First-principles data

We ran PBE on neutral interstitial In in rock salt indium nitride (32-atom cell) (remark: doubtful) and found that its D(E) averaged from about 0.4 eV below to about 0.4 eV above EF is 0.164 states/eV per atom.
We ran AM05 on a Cu substitutional on Cr in Sr3CrN3 in P6_3/m (1 in 4) and found that its D(E) averaged from about 0.4 eV below to about 0.4 eV above EF is 0.228 states/eV per atom, its DOS spin polarization near EF is 1.67 %, its total magnetization of the cell is 0.938 μB and its largest single-site spin moment (m_max) is 0.124 μB.
When a neutral Al vacancy (5-fold site) in SrAl4 in I4/mmm (25-atom cell) is calculated with LAK, the D(E) averaged from about 0.4 eV below to about 0.4 eV above EF is 0.280 states/eV per atom.
We ran PBEsol on ordered Si0.5Sn0.5 in R-3m (remark: doubtful) and found that its D(E) averaged from about 0.4 eV below to about 0.4 eV above EF is 0.251 states/eV per atom.
We ran PBEsol on a neutral Zr-on-Hf antisite in HfZr2N3 in P2_1/m (24-atom cell) and found that its D(E) averaged from about 0.4 eV below to about 0.4 eV above EF is 0.315 states/eV per atom.
When In substituting for Sr in Sr2CoH6 in Fm-3m (1 in 8) is calculated with PBE, the D(E) averaged from about 0.4 eV below to about 0.4 eV above EF is 0.185 states/eV per atom.
When Ta3VO8 in Cmmm is calculated with PBEsol, the D(E) averaged from about 0.4 eV below to about 0.4 eV above EF is 0.402 states/eV per atom, the DOS spin polarization near EF is 23.89 % and the largest single-site spin moment (m_max) is 1.807 μB.
We ran PBEsol on a Pt substitutional on Ni (next to 2 Co, 9 Fe and 3 Ni) in CoNi2Fe3 in P3m1 (16.7% Pt) and found that its D(E) averaged from about 0.4 eV below to about 0.4 eV above EF is 0.942 states/eV per atom, its DOS spin polarization near EF is -48.88 %, its total magnetization of the cell is 32.12 μB and its largest single-site spin moment (m_max) is 2.660 μB.